Compound  System  Method  Remark  Thermodynamic energy threshold E_thr at 0 K [eV]
the gas-phase ion-pair formation e⁻ + HfCp(NH2)2 → Hf(NH2)2⁺ + Cp⁻ + e⁻  -  ωB97M-V//ωB97X-D3(BJ)  not checked against measurements  8.81
gas-phase dissociative ionization e⁻ + In(allyl)Me2 → In(allyl)Me⁺ + CH3 + 2 e⁻  -  PBE0-D3(BJ)//ωB97X-D3(BJ)  not checked against measurements  8.42
dissociative electron attachment to gas-phase TaCl2(OH) producing TaCl2⁻ and OH  -  ωB97M-V//ωB97X-D3(BJ)  not checked against measurements; a ground state's spin is unsure; spin-contaminated  3.86
loss of a neutral Bi atom on electron ionization of gaseous Bi(NH2) to leave NH2⁺ and 2 free electrons  -  B2GP-PLYP-D3(BJ)//ωB97X-D3(BJ)  not checked against measurements  13.10
dissociative attachment process e + MgI(OH) → I⁻ + Mg(OH) in the gas phase  -  PBE0-D3(BJ)//ωB97X-D3(BJ)  not checked against measurements  0.42
RhBr⁺ + Br + 2e⁻ channel in electron ionization of gaseous RhBr2  -  CCSD(T)//ωB97X-D3(BJ)  not checked against measurements; includes a large, rough spin-orbit shift  11.29
gas-phase dissociative ionization e⁻ + GeMe2(NH2)2 → GeMe(NH2)2⁺ + CH3 + 2 e⁻  -  PBE0-D3(BJ)//ωB97X-D3(BJ)  not checked against measurements  9.11
the gas-phase dissociative ionization e⁻ + ScCl3(CO) → ScCl3⁺ + CO + 2 e⁻  -  ωB97M-V//ωB97X-D3(BJ)  not checked against measurements  11.57
TaCl3(O2CH)⁻ formation by electron attachment to gas-phase TaCl4(O2CH) with loss of a neutral chlorine atom  -  r²SCAN-D4//ωB97X-D3(BJ)  not checked against measurements; a ground state's spin is unsure  2.40
the gas-phase dissociative electron attachment e⁻ + MgHEt → MgH⁻ + C2H5  -  B2GP-PLYP-D3(BJ)//ωB97X-D3(BJ)  not checked against measurements  1.64
gas-phase ion-pair formation e⁻ + nBuNH2 → nBu⁺ (rearranged) + NH2⁻ + e⁻  parent molecule: butylamine  B2GP-PLYP-D3(BJ)//ωB97X-D3(BJ)  not checked against measurements  9.90
gas-phase ion-pair formation e⁻ + Ru(chd)(CO)3 → Ru(chd)(CO)2⁻ + CO⁺ + e⁻  chd: 1,3-cyclohexadiene  PBE0-D3(BJ)//ωB97X-D3(BJ)  not checked against measurements  14.56
the gas-phase dissociative electron attachment e⁻ + TeO2(OH) → TeO2⁻ + OH  -  r²SCAN-D4//ωB97X-D3(BJ)  not checked against measurements  -0.65
the gas-phase dissociative ionization e⁻ + NH2I → NH2 + I⁺ + 2 e⁻  -  CCSD(T)//ωB97X-D3(BJ)  not checked against measurements  12.05
the gas-phase dissociative electron attachment e⁻ + BCl2(O2CH) → BCl(O2CH)⁻ + Cl  -  CCSD(T)//ωB97X-D3(BJ)  not checked against measurements  3.05
the gas-phase dissociative ionization e⁻ + PhEt → CH2Ph + CH3⁺ + 2 e⁻  parent molecule: ethylbenzene  CCSD(T)//ωB97X-D3(BJ)  -  13.12